First-principles data

[DFT-LDA] C4N5Te3 (P-1): density of states N(E) averaged over approximately EF ± 0.4 eV = 0.198 states/eV per atom
[WC] HoGa2 (Fd-3m): density of states N(E) averaged over approximately EF ± 0.2 eV = 5.321 states/eV per atom, degree of spin polarisation around EF = -89.87 %, maximum local spin moment = 3.552 μB; vs measured: HoGa2 (P6/mmm): ordered moment 9.5 μB (for Ho, 4.2 K)
[r2SCAN meta-GGA] BaCa2Zn11 (Immm), +1.12% shear strain between [001] and [100]: density of states N(E) averaged over approximately EF ± 0.4 eV = 0.329 states/eV per atom, E(ε) − E(0) = 0.180 meV per atom, tangential stress = 0.268 GPa
[GGA-PBEsol] Ga6AlPSb6 (Imm2), -3% equibiaxial strain in (001), other strain components zero: electron effective mass = 0.27 m_0
[MACE-MPA-0 (machine-learned potential)] MgCd2Sc6Al3 (C2/m): ΔHf = -0.33 eV per atom
[GGA-PBEsol] NbWB2 (P1), ordered, space group P1, 55% unlike pairs (remark: doubtful: it relaxed to a cell whose proportions differ from the given one's by over 8%): calculated Eg = 0.00 eV
[HSE06+D3] α-KrF2 (I4/mmm), at 2 GPa: change in cell volume = -13.39 %
[r2SCAN meta-GGA] Co2AuSn4 (R-3m), at 2.5 GPa: cell volume per atom = 18.9 Å^3/atom
[GGA-PBEsol] Ni3AuIn2 (P6/mmm), (0001) in-plane biaxial strain of -0.8%: density of states N(E) averaged over approximately EF ± 0.2 eV = 0.804 states/eV per atom, E(ε) − E(0) = 1.994 meV per atom, avg. in-plane stress (+ = tension) = -2.320 GPa
[PET-OMAD-S (machine-learned potential)] WPtNi2Al4 (R3m), uniaxial strain ∥ [11-20]: +0.75%: cell volume per atom = 13.3 Å^3/atom
[r2SCAN+rVV10] HfRhIn5 (P4/mmm): density of states N(E) averaged over approximately EF ± 0.2 eV = 0.370 states/eV per atom
[MACE-MPA-0 (machine-learned potential)] BaFePdP2 (F222): ΔHf = -0.73 eV per atom